Simulation summary

a calculation of effective masses (r2SCAN on HSE06's structure, without spin-orbit coupling) predicts that orthorhombic AgGaSeS (space group I2_12_12_1, orthorhombic) has a hole mass in the lightest direction of 0.68 mₑ, a hole mass in the heaviest direction of 1.15 mₑ, a holes' distance to the next band at their edge of 0.16 eV, an electrons' least distance to the next band, among the states near their edge of 1.75 eV, a holes' least distance to the next band, among the states near their edge of 0.09 eV and a distance from the electrons' edge to the other spin's of 0.00 eV.

r2SCAN+rVV10 gives Cs2SrCl4 (space group I-42d) an energy of formation of -2.5 eV per atom.

r2SCAN meta-GGA gives tetragonal BaB2C2 (space group I4/mcm, tetragonal) an energy of formation of -0.3 eV per atom.

r2SCAN meta-GGA gives monoclinic V3SbS6 (space group Cm, monoclinic) an energy of formation of -0.9 eV per atom.

a learned potential, which relaxed it where DFT didn't predicts that YInI (space group P4/nmm) has a volume, as a learned potential alone relaxes it of 27.95 Å³ per atom, a formation energy, as a learned potential alone relaxes it of -0.886 eV per atom and an energy above rivals, as a learned potential alone relaxes it of 173 meV per atom.

r2SCAN meta-GGA gives tetragonal TiPt8 (space group I4/mmm, tetragonal) a density of 19.59 g/cm³, an energy above competing phases of -38 meV/atom, a cohesive energy of 6.06 eV/atom and a states at Fermi level of 0.97 per eV per atom.

r2SCAN meta-GGA gives tetragonal BeB2S4 (space group I-42m, tetragonal) an energy of formation of -0.6 eV per atom.

r2SCAN+U gives wurtzite LiF (no spin) a computed least direct gap of 8.58 eV. In the lab, LiF (Fm-3m) shows a band gap of 14.0 eV (approximate value).

DFT (PBEsol) gives rhombohedral Hf4N3 (space group R-3m, rhombohedral) a resistivity at 300 K of a square wire 8 nm wide of 44.8 μΩ cm.

r2SCAN meta-GGA predicts that zincblende BeTe has an electronic permittivity of 6.90. Measurements on it find an electronic permittivity of 7 (zinc blende, 298 K, infrared reflection).

r2SCAN meta-GGA predicts that orthorhombic WO2Br (space group Imm2, orthorhombic) has an energy of formation of -1.7 eV per atom.

r2SCAN meta-GGA gives tetragonal AlTaO4 (space group I4_1md, tetragonal) a computed least direct gap of 3.22 eV.